{"formula": "NaCl-type cerium monoxide", "case": "neutral Ce-site vacancy, in the cerium-rich limit, using a cell of 32 atoms", "xc": "SevenNet-l3i5 (machine-learned potential)", "ΔEf [eV]": 1.88}
{"formula": "MgTi4O8", "sg": "#119", "case": "neutral O-site vacancy (3-fold site), 26-atom simulation cell, with respect to the elemental phases", "xc": "hybrid DFT (HSE06)", "remark": "doubtful: it includes the strain energy of another functional's geometry", "ΔEf [eV]": 5.65}
{"formula": "Cr2NbMoN4", "sg": "P3m1", "case": "neutral Cr vacancy (site 2 of 2), 32-atom cell, from the pure elements", "xc": "PET-OMat-S (machine-learned potential)", "ΔEf [eV]": 0.57}
{"formula": "WMo3S2Se6", "sg": "#6", "case": "neutral Se-site vacancy (site 2 of 6), 24-atom simulation cell, with respect to the elemental phases", "xc": "SCAN+rVV10", "remark": "doubtful: it includes the strain energy of another functional's geometry", "ΔEf [eV]": 2.98}
{"formula": "HfPt4Se10", "sg": "#164", "case": "neutral Pt-site vacancy (site 1 of 2), 45-atom simulation cell, with respect to the elemental phases", "xc": "rev-vdW-DF2", "remark": "doubtful: it includes the strain energy of another functional's geometry", "ΔEf [eV]": 3.11}
{"formula": "MgZn6O7", "sg": "#146", "case": "neutral H at an interstitial site, 28-atom simulation cell, with respect to the elemental phases", "xc": "DFT (LDA)", "remark": "doubtful: it includes the strain energy of another functional's geometry", "ΔEf [eV]": 0.86}
{"formula": "SrMg4Zn", "sg": "#51", "case": "neutral antisite Sr on the Mg sublattice (next to 8 Mg, 2 Sr and 2 Zn), 24-atom simulation cell, with respect to the elemental phases", "xc": "DFT (r2SCAN)", "ΔEf [eV]": 0.69}
{"formula": "Z phase (NbCrN)", "case": "neutral antisite N on the Cr sublattice, 24-atom simulation cell, with respect to the elemental phases", "xc": "hybrid DFT (HSE06)", "remark": "doubtful: it includes the strain energy of another functional's geometry", "ΔEf [eV]": 1.78}